crystal; symmetry; case; theory; remark; electron affinity χ [eV]; lab value
stishovite (silica); -; (0 0 1)-oriented surface, 4.0 Å thick film; r²SCAN+rVV10; -; 4.51; SiO2 (phase not stated): electron affinity 0.9 eV
rutile germanium dioxide(0 0 1) slab; -; 4.3 Å thick film; DFT (LDA); -; 6.32; -
Mo4SSe7; Cm; sheet, 2 layers; HSE06@PBE; doubtful; 3.46; -
Al5InP3As3; Cm; (010) surface, 12.0 Å film; HSE06@PBE; -; 4.08; -
cadmium metaarsenate(11-20) slab; P-31m, no. 162; 9.8 Å thick film; DFT-PBEsol; -; 6.22; -
K2CdZnBi2(11-20) slab; P-6m2, no. 187; 7.2 Å thick film; DFT-r2SCAN; -; 3.38; -
monoclinic hafnium oxide(0 0 1) slab; P21/c, no. 14; 5.2 Å thick film; HSE06@PBE; -; 2.25; HfO2 (phase not stated): electron affinity 2.5 eV
lanthanum hexaboride(1 1 1) slab; Pm-3m, no. 221; 4.8 Å thick film; DFT-PBEsol; -; 3.95; -
orthorhombic zinc germanium nitride(1 0 0) slab; Pna21, no. 33; 11.0 Å thick film; optB88-vdW; -; 4.76; -
CsTlP2S6(1 0 0) slab; Imm2, no. 44; 14.2 Å thick film; DFT-PBE; -; 3.85; -
laurionite-type HPbOBr(1 0 0) slab; -; 3.6 Å thick film; DFT (LDA); -; 3.68; -
InAlS3(11-20) slab; R3c, no. 161; 12.7 Å thick film; DFT-PBE; -; 4.92; -
Cd4ZnTe5; Imm2; (100) surface, 9.2 Å film; DFT-HSE06; -; 3.61; -
HfSnS4; C2/m, no. 12; 2D sheet, 1 monolayer; PBE+D3(BJ); -; 6.20; -
wurtzite indium arsenide(11-20) slab; -; 6.4 Å thick film; PBEsol+D3(BJ); -; 4.22; InAs (F-43m): electron affinity 4.9 eV (300 K)
InBeN(0 0 1) slab; Cmce, no. 64; 5.0 Å thick film; DFT-PBEsol; -; 3.45; -